Simulation summary

When CoV5 in Cmmm is calculated with r2SCAN, the lowest optical phonon at the zone centre (negative if imaginary) is 145.2 cm⁻¹.
When CrCdF6 in R-3 (at the lattice parameters of ZnCrF6) is calculated with r²SCAN+rVV10, the magnetic moment is 0.25 μB/atom.
When MgMnO3 in R-3 is calculated with optPBE-vdW (remark: not the ground state), the magnetic moment is 0.60 μB/atom.
We ran r2SCAN on BiTaNa2O6 in R3 ((10-10) biaxial strain, ε = +0.8%) and found that its static dielectric constant is 44.2.
We ran r²SCANh on Au2GaScO6 in P2/m (remark: doubtful: it includes the strain energy of another functional's geometry) and found that its energy of mixing from ScAuO3 and GaAuO3 in the Cmmm structure is 15.34 meV/atom.
When InYSTe in R3m is calculated with PBEsol, the elastic Debye temperature is 192.9 K.
When ZnCrO4 in P2/c is calculated with PBEsol, the electron effective mass is 1.01 m_e.
We ran r²SCAN+D3(BJ) on Ag2TeI6 in R-3 and found that its lowest optical phonon at the zone centre (negative if imaginary) is 21.61 cm⁻¹.
We ran r²SCAN+rVV10 on In4SnTe7 in P-3m1 and found that its density is 6.493 g/cm³, its mean distance to the nearest neighbour is 2.952 Å, its lattice constant a is 4.278 Å, its lattice constant c is 23.74 Å and its mean distance from the In site to its 6 nearest neighbours is 3.023 Å.
We ran LDA on NaScSSe in R3m and found that its electron effective mass is 0.86 m_e.
We ran PET-OMAD-S (machine-learned potential) on CdV4GaC2 in P-6m2 (remark: without LO-TO splitting) and found that its highest zone-center phonon is 714 cm-1.
When GaAl3Zn4Y2 in C222 is calculated with MACE-MPA-0 (machine-learned potential), the formation energy is -0.41 eV/atom.
When TiZrC in R-3m is calculated with SG4, the volume is 14.8 Å³/atom.
When cubic TiC (uniaxially strained by +1.5% along [110]) is calculated with LDA (remark: without LO-TO splitting), the highest zone-center phonon is 558 cm-1.
When CO2 in R-3c (under 3 GPa) is calculated with HSE06+D3(BJ), the lowest optical phonon at the zone centre (negative if imaginary) is 42.65 cm⁻¹.
We ran N12 on SrHfO3 in Cmcm and found that its mean electronic relative permittivity is 4.196 and its long-wavelength refractive index (mean over directions) is 2.048.